First-principles data

K3LuSi2O7 (P63/mmc) / HSE06 / ε∞ 2.56 / index of refraction (n) 1.60 / birefringence 0.010 / reflectance R (hν < Eg) 0.053 / αel 16.2 Å³ per formula unit